Computed values

Task: estimate the RPBE ΔSCF on r2SCAN+rVV10 geometries result for a surface W atom (bonded to 10 W, and to N of the adsorbate; 0.1 Å above the adsorbate-free surface's top heavy atom; one of 4 alike) beside the adsorbed product of the step Ta(NMe2)5 → Ta(NMe2)4* + NMe2* on clean W(110) (coverage 0.88 per nm²) (remark: its lab check passed, but had no case like this; the product may have lower forms).
Answer: W 4f7/2 core-level binding energy relative to E_F (calibrated against one experimental peak) 31.28 eV and XPS chemical shift of W 4f7/2 from the substrate component -0.11 eV